At the r²SCAN+rVV10 level, a V2B3(010)/MgO(100) stack (remark: this method failed a lab check: work of separation) shows a work of separation of 2.87 J/m².
According to r²SCAN+rVV10, F-43m ZnSe(111)A on R-3m Bi2Se3(0001) has a work of separation of 0.382 J/m², a shortest distance across of 2.79 Å and an interface dipole of 0.370 eV.
According to r²SCAN+rVV10, a ZnSe(110)/BiScO3(010) stack has a work of separation of 0.627 J/m², a shortest distance across of 1.91 Å and an interface dipole of 0.929 eV.
At the r²SCAN+rVV10 level, a ZnSe(110)/LaTaO4(100) stack shows a work of separation of 0.758 J/m², a shortest distance across of 2.02 Å and an interface dipole of 1.79 eV.
At the r²SCAN+rVV10 level, a CuGaS2(101)/CdP2(110) stack shows a work of separation of 1.17 J/m², a shortest distance across of 2.26 Å and an interface dipole of 0.628 eV.
At the r²SCAN+rVV10 level, R-3 La4Ti3O12(0001) on Pnma SnSe(100) shows a work of separation of 0.684 J/m², a shortest distance across of 2.14 Å and an interface dipole of -1.11 eV.
According to r²SCAN+rVV10, a KCl(110)/Sr2NI(10-14) stack has a work of separation of 0.317 J/m², a shortest distance across of 2.97 Å and an interface dipole of -0.756 eV.
At the r²SCAN+rVV10 level, a Cr(100)/rhombohedral GeTe(11-20) stack (remark: this method failed a lab check: work of separation) shows a work of separation of 2.29 J/m².